DFT results

An O atom (in C10H10O3Sc; bonded to C and O; accepting an H bond from O; one of 2 alike) of the adsorbed product of the step O-Sc(C5H5)2* + O3 → O-Sc(C5H5)(C5H5O3)* (earlier: ScCp3 binds at O-H and loses Cp as CpH) on α-cristobalite SiO2(101) with 4.9 single silanols per nm² (coverage 0.61 per nm²) was studied in r2SCAN ΔSCF on r2SCAN+rVV10 geometries (remark: its lab check passed, but had no case like this; the product may have lower forms), where its O 1s XPS shift due to initial-state effects, measured from the substrate's own peak equals 1.64 eV. The Ba–Cu complex (Ba$_\text{Hf}$–Cu$_\text{i}$) in monoclinic HfO$_{2}$ (P2$_{1}$/c) (lowest-energy structure taken separately for each charge) was studied in r²SCAN (remark: the supercell may bias an open shell's anisotropy; not checked against measurements), where its rate of change of formation energy with (001) in-plane biaxial tensile strain at charge 0 equals -496 meV/% and its ∂E$_{form}$/∂ε for [100] uniaxial loading with free lateral relaxation, tensile strain positive, charge 0 equals -247 meV/%.